DFT results

| Formula | Symmetry | Theory | Hole density-of-states effective mass [mₑ] | Effective valence band density of states (300 K) [per cm³] | ΔE to next VB (same spin) [eV] |
|---|---|---|---|---|---|
| AgB12H12 | P-1, #2 | r²SCAN+rVV10 | 9.8 | 7.6e+20 | 0.00 |